Compound	Symmetry	System	Theory	Result
MoRu3Ni4	Cm	neutral B interstitial, 24-atom cell, from the pure elements	r²SCAN	energy of formation 0.53 eV
Hf4InC2Sb	P-6m2, no. 187	(11-20) surface, 5.0 Å slab	r²SCAN	surface formation energy 2.03 J/m^2
Ir3Cu4Al3	P-1, no. 2	-	OFR2	density of electronic states g(E) within roughly 0.4 eV on either side of the Fermi level 0.467 states/eV per atom
Zr2Si (dizirconium silicide)	I4/mcm, no. 140	-	OFR2	density of electronic states g(E) within roughly 0.4 eV on either side of the Fermi level 0.587 states/eV per atom
B4PAsSb2	R3m, no. 160	(11-20) surface, 7.0 Å slab	HSE06	calculated smallest direct gap 1.384 eV
CdIn4P4Se	R3m, no. 160	(11-20) surface, 6.3 Å slab	r²SCAN	electron affinity χ 4.44 eV
MoSi2	Pnma	As substituting for Si (10-fold site), 1 in 16	vdW-DF2	density of electronic states g(E) within roughly 0.4 eV on either side of the Fermi level 0.158 states/eV per atom
ScGaAl2N4	Cmmm, no. 65	neutral Al-on-Ga antisite defect (Al_{Ga}), supercell of 32 atoms	HSE06	calculated widest band gap in the vicinity of the Fermi level 3.364 eV; calculated energy separation between the highest filled and lowest empty states 3.364 eV